DFT results

## isolated neutral Li–W diatomic system, lowest electronic state found, relative to the separate atoms
scalar-relativistic CCSD(T) results
remark: not checked against measurements
interaction energy (0.125 Å apart): 9297.0 eV
interaction energy (0.15 Å apart): 6629.1 eV
interaction energy (0.2 Å apart): 3660.3 eV
interaction energy (0.25 Å apart): 2216.5 eV
interaction energy (0.3 Å apart): 1444.7 eV
interaction energy (0.35 Å apart): 988.0 eV

## amorphous In-Ga oxide (In:Ga = 1:1), O atom (bonded to 1 In and 2 Ga; 2.73 Å from the defect) at an O vacancy (charge +2; the missing O was bonded to 3 In and 1 Ga; nearest metals Ga at 2.0 Å, In at 2.3 Å, In at 2.5 Å, In at 2.7 Å and In at 3.3 Å)
LAK on r²SCAN geometries results
remark: such values missed their lab check; a learned potential made the glass
quadrupole coupling C_Q of ¹⁷O: 3.85 MHz

## elementary step cyclo[CH(SiCl3)CHCHCHCH]* → cyclo[CH(SiCl2)CHCHCHCH]* + Cl* over Si-terminated MoSi2(112) (tetragonal phase)
r²SCAN+rVV10//rev-vdW-DF2 results
remark: the same calculation in rev-vdW-DF2 missed its lab check
activation barrier from the adsorbed reactant: 1.90 eV
energy of the transition state relative to the gas-phase reactant: -0.11 eV

## the gas-phase dissociative electron attachment e⁻ + Hf(tBu)(OMe)3 → Hf(tBu)(OMe)2 + OCH3⁻
PBE0-D3(BJ)//ωB97X-D3(BJ) results
remark: not checked against measurements
thermochemical threshold energy at 0 K: 3.76 eV

## adsorbed layer of O atoms on Si-terminated Mo3Si(110), 1.35 nm² cell
rev-vdW-DF2 results
remark: not checked against measurements; lies above a mixture of thinner and denser layers in rev-vdW-DF2
mean formation energy per adsorbate (3.0 per nm², against O2(g)): -3.21 eV
mean formation energy per adsorbate (5.9 per nm², against O2(g)): -3.24 eV
mean formation energy per adsorbate (8.9 per nm², against O2(g)): -3.23 eV

## the reaction BC* → B* + C* on Al-terminated γ-TiAl(110)
optB88-vdW//rev-vdW-DF2 results
remark: the same calculation in rev-vdW-DF2 missed its lab check
activation barrier from the adsorbed reactant: 1.22 eV

## Ru (P63/mmc), cleavage through a sheet of interstitial H in the (0001) plane, 15.79 H per nm² or 1 per primitive cell of the plane, neutral cell, cut between atomic planes 2.13 Å apart
RPBE on rescaled r²SCAN geometries results
change in the relaxed work of separation per H atom (its segregation energy from the crystal to the new surface, negative if it embrittles): -0.83 eV
relative change in the relaxed work of separation (from the pure crystal's): -42.8 %

## reaction 5 Rh(acac)3(g) + 3 SiHCl3(g) + 21/2 H2(g) → Rh5Si3(s) + 15 CH3CCH(g) + 15 CH2CO(g) + 9 HCl(g) + 15 H2O(g), acac: acetylacetonate
optB88-vdW//rev-vdW-DF2 results
remark: this method missed its lab check, putting depositions too far uphill
electronic reaction energy: 49.23 eV
reaction free energy with each gas at 1 bar (200 °C): 16.67 eV
reaction free energy with each gas at 1 bar (300 °C): 10.39 eV
reaction free energy with each gas at 1 bar (400 °C): 4.19 eV

## (Y, F) co-doped rutile TiO2 with 1 Y replacing Ti and 1 F replacing O in 16 formula units, lowest arrangement found, stress-free, space group Cm, the ideal rutile cell's axes a ≤ b
LDA results
remark: the same calculation in PBEsol on the r2SCAN+rVV10 structure missed its lab check; the rutile cell can't hold a distortion that may lower it
optical permittivity along a: 6.96
optical permittivity along b: 6.96
optical permittivity along c: 8.23

## interstitial O in amorphous In-Ga-Zn oxide (In:Ga:Zn = 2:1:3), at a site where it rests at charge 0 as a peroxide ion, with O bonded to Zn at 1.95 Å, Zn at 2.13 Å, In at 2.24 Å, and O bonded to Zn at 2.02 Å, Ga at 2.16 Å, Zn at 2.47 Å, Fermi level at the conduction band minimum, against ½O2
DD-PBE0 results
remark: a learned potential made the glass; not checked against measurements, and a related check on crystals missed; one site in one model
formation energy (charge 0): 0.81 eV

## GaN (gallium mononitride), vacancy-silicon pair (Va_Ga–Si_Ga), charge -1, spin 1/2, about C1 symmetry, nucleus: N with 3 Ga at 1.92 to 1.93 Å, with the most spin
r²SCAN on HSE06 geometries results
quadrupole coupling eQVzz/h of ¹⁴N: 3.64 MHz
net spin on the atom (in its Voronoi cell): 0.789 electrons

## Al(CH3)Cl(ads) → AlCl(ads) + CH3(ads) on Ni(111)
r²SCAN+rVV10//rev-vdW-DF2 results
remark: this method puts whole depositions too far uphill
reaction energy (each species adsorbed separately): -0.14 eV

## polar orthorhombic (Pca21) ZrO2 with Gd on 6.25% of the cation sites and compensating vacancies on 1.56% of the O sites, (001) film at -3% biaxial strain, one quasi-random Zr30Gd2O63 cell, uniform polarization reversal with the polar and spacer layers swapping roles
HSE06 on r²SCAN+rVV10 geometries results
remark: 4f levels left out
calculated band gap (at the transition state): 5.36 eV

## 5-layer stack of BN in Ab Ca Ab Ca Ab stacking, sites lettered from the bottom, anions in capitals
r²SCAN+rVV10 results
remark: not checked against measurements
conduction band minimum relative to the vacuum above (at M): -1.056 eV
share of the conduction band minimum on layer 1 from the bottom: 6 %
share of the conduction band minimum on layer 2 from the bottom: 19 %
share of the conduction band minimum on layer 3 from the bottom: 48 %
share of the conduction band minimum on layer 4 from the bottom: 19 %
share of the conduction band minimum on layer 5 from the bottom: 6 %

## INT2 for Ti–O bond cleavage in TiF3-OTi(OH)3 (TiO2 cluster model) by aqueous HF2⁻, 3 further explicit waters, etchant at 1 mol/L, a path on which the metal first binds the new group; at this point: with the bond whole and a new group other than water on the metal
B3LYP-D4/C-PCM results
Ti-O distance (bond to the leaving group): 1.951 Å

## Si (elemental silicon), zinc-boron pair (Zn_Si–B_Si), net spin 1 μB at charge 0 and 0 μB at charge -1
DD-r²SCAN results
remark: the spin is unsure; the carrier changes its orbital on the way; from an extrapolated curve; such barriers missed their lab check, and real ones can be far lower
classical capture barrier from the configuration-coordinate curves (electron capture at charge 0): 0.99 eV
Marcus capture barrier (electron capture at charge 0): 1.55 eV
Marcus capture barrier (hole capture at charge -1): 0.03 eV

## adsorbed atomic cobalt on Co/Si-terminated CoSi(100), 1.17 nm² cell
optB88-vdW//rev-vdW-DF2 results
remark: not checked against measurements; at best metastable in rev-vdW-DF2; lies above a mixture of thinner and denser layers in rev-vdW-DF2; may be far too high, as forms that rebuild the surface were set aside
mean formation energy per adsorbate (15.4 per nm², against Co(s)): 0.49 eV

## isolated neutral Mg–Ar diatomic system, lowest electronic state found, classical scattering by the repulsive part of the potential, by centre-of-mass energy
scalar-relativistic PBE0 results
remark: not checked against measurements
momentum-transfer cross section (at 100 eV): 3.11 Å²
momentum-transfer cross section (at 300 eV): 1.56 Å²
momentum-transfer cross section (at 1000 eV): 0.706 Å²
momentum-transfer cross section (at 3000 eV): 0.287 Å²

## C6* (chain) → CCCC* + C2* on Ir(111), chain-C6: a chain of bare carbon atoms
r²SCAN+rVV10//rev-vdW-DF2 results
remark: not checked against measurements
reaction energy (each species adsorbed separately): 0.54 eV

## amorphous In-Zn mixed oxide with a molar In-to-Zn ratio of 1:3, In atom (bonded to 5 O; 3.67 Å from the defect) at an O vacancy (charge 0; the missing O was bonded to 1 In and 3 Zn; nearest metals In at 1.7 Å, Zn at 1.8 Å, Zn at 1.9 Å, Zn at 2.3 Å and Zn at 3.4 Å)
r2SCAN results
remark: not checked against measurements; a learned potential made the glass; with the core hole its sign may differ
initial-state In 1s binding-energy shift (relative to its element's mean in the defect-free film): 0.06 eV
initial-state In 1s binding-energy shift (relative to the same atom without the defect): -0.06 eV

## ScZn12 (I4/mmm), r2SCAN structure
r2SCAN results
mean Fermi velocity: 10.5 ×10⁵ m/s

## bare W(110) surface, reaction SiH3(NiPr2) → SiH2(NiPr2)* + H* (SiH3(NiPr2) = (diisopropylamino)silane) at a full inhibitor layer of aniline (bound by aniline → C6H6N* + ½ H2; 2.0 per nm²), less one molecule per cell,, 1.48 nm² cell
r²SCAN+rVV10 results
remark: not checked against measurements; other bonds change too
transition-state energy (relative to the separated reactants): -4.22 eV
reaction energy (from the separated reactants to the adsorbed products): -4.53 eV

## SiO2 over Si3N4 (model #2), N atom (bonded to 4 Si at 1.80 to 2.03 Å; 2.0 Å from the defect's centre; 5.5 Å into the amorphous Si3N4 from the interface) at a Si dangling bond (backed by three N) (charge +1; 6.4 Å into the amorphous Si3N4 from the interface) in a stack
r²SCAN ΔSCF on HSE06 geometries results
remark: atoms' shifts narrowly missed their lab check; one small model of the interface
core-level N 1s binding-energy shift (relative to the same atom without the defect): 1.65 eV

## an adlayer of NH3 on Si-terminated PtSi(011) (axes b < a < c), 1.58 nm² cell
harmonic free energies on r²SCAN+rVV10//rev-vdW-DF2 results
remark: not checked against measurements; rough, and ignores reactions
equilibrium coverage (200 °C, under 10 Pa of NH3): 0.6 per nm²
equilibrium coverage (300 °C, under 10 Pa of NH3): 0.6 per nm²
equilibrium coverage (400 °C, under 10 Pa of NH3): 0.0 per nm²